First-principles data

| formula | system | theory | remark | result |
|---|---|---|---|---|
| gaseous SiMe3(dmp) | name: (3-dimethylaminopropyl)trimethylsilane | ωB97M-V//ωB97X-D3(BJ) | - | N 2p character of the orbital vacated on vertical ionization 66 %; H 1s character of the orbital vacated on vertical ionization 22 %; C 2p character of the orbital vacated on vertical ionization 6 %; N 2s character of the orbital vacated on vertical ionization 4 %; root-mean-square radius of the orbital emptied on vertical ionisation 1.5 Å |
| a-SiO2 with a surface OH coverage of 4.1 per nm² | reaction O-[C3H9Si]* + AlEt3 → O-AlEt2* + [C3H9Si]Et (AlEt3 = triethylaluminium) at a full inhibitor layer of (dimethylamino)trimethylsilane (bound by SiMe3(NMe2) + H* → SiC3H9* + C2H7N; 2.8 per nm²), 1.45 nm² supercell, gas pressure 10 Pa | transition-state theory on r2SCAN+rVV10 | not checked against measurements; one patch of a glass that a learned potential made; the slab has a lower form; with estimated vibrations | log10 of the pre-exponential factor for the reaction from the adsorbed state in s⁻¹ at 250 °C 9.9; log10 of the rate constant from the adsorbed state in s⁻¹ at 250 °C -8.0 |
| amorphous Si3N4 film surface with NH2 and NH site densities of 4.3 and 4.3 nm⁻², respectively | reaction N-H* + Hf(NMe2)4 → N-Hf(NMe2)3* + HNMe2 (Hf(NMe2)4 = tetrakis(dimethylamido)hafnium) at a full inhibitor layer of benzotriazole (bound by benzotriazole + NH2* → C6H4N3* + NH3; 3.4 per nm²), less one molecule per cell,, simulation cell cross-section 1.16 nm² | optB88-vdW//r2SCAN+rVV10 | not checked against measurements; its edge-sharing tetrahedra may be unusually reactive; one patch of a glass that a learned potential made; the slab has a lower form | ΔETS (vs. separated reactants) 0.32 eV; Ea from the adsorbed state 1.70 eV; ΔE‡ shift of the TS level by the inhibitor (inhibited − uninhibited, best site on each) 1.26 eV; reaction energy to the adsorbed products, relative to the separated reactants 0.15 eV; ΔEr for non-interacting reactants going to non-interacting products -0.21 eV |
| Si4O5N2/Si(001) interface | mean line of the regular Si atoms inside the amorphous Si4O5N2 in a stack | PBEsol ΔSCF on HSE06 geometries | one small model of the interface; the frozen core made Si's shifts 12% too large in test molecules; includes this model's interface dipole | core-level shift (CLS) of Si 2p from its mean binding energy at interior sites of the silicon layer 3.39 eV |